| formula | symmetry | case | functional | distance from the Ag atom to its nearest neighbour, Se (charge +1) [Å] | displacement of the Ag atom from the lattice site (charge +1) [Å] | distance from the Ag atom to its nearest neighbour, Se (charge 0) [Å] | displacement of the Ag atom from the lattice site (charge 0) [Å] | distance from the Ag atom to its nearest neighbour, Se (charge -1) [Å] | displacement of the Ag atom from the lattice site (charge -1) [Å] |
|---|---|---|---|---|---|---|---|---|---|
| 2H-MoSe2 | P63/mmc | Ag on Mo's site | HSE06 | 2.60 | 0.29 | 2.48 | 0.39 | 2.56 | 0.31 |